Computed values

| Formula | Space group | Case | Functional | Remark | Electron work function [eV] |
|---|---|---|---|---|---|
| TaPt2S3Se3 | Cm | sheet, 2 layers | HSE06+D3(BJ) | doubtful | 4.56 |
| Ga10PdLa2(1 0 1) slab | I4/mmm | d_slab = 12.9 Å | hybrid DFT (HSE06) | - | 4.09 |
| Fe3Co2 | P4/mmm | (110) surface, 5.9 Å film | hybrid DFT (HSE06) | - | 4.75 |
| Pd7Ti(1 0 0) slab | I4/mmm | d_slab = 9.7 Å | DFT (r2SCAN) | - | 4.77 |
| PdPtLa2Mg4(0 1 0) slab | Amm2 | d_slab = 4.3 Å | DFT (r2SCAN) | doubtful | 2.76 |
| Ta3W2Mo3 | Immm | (100) surface, 8.0 Å film | DFT (PBEsol) | - | 4.15 |
| PdTi | - | slab model of the (010) surface, ≈11-Å-thick layer, indices in the ordered crystal's lattice basis | BEEF-vdW | - | 4.33 |
| Zr3C2(11-20) slab | R-3m | d_slab = 8.3 Å | DFT (LDA) | - | 2.88 |
| InSb | - | slab model of the (110) surface, thickness ≈ 8 Å, As substituted for the outermost Sb | WC | - | 4.71 |
| AuSnAs | - | (11-20) film, about 8 Å thick (on the ordered crystal's own axes) | HLE17 | - | 5.30 |
| WMoGe4 | Cmmm | (010) surface, 12.3 Å film | hybrid DFT (HSE06) | - | 4.47 |
| TaHfC2(1 1 0) slab | P4/nmm | d_slab = 4.5 Å | SG4 | - | 3.06 |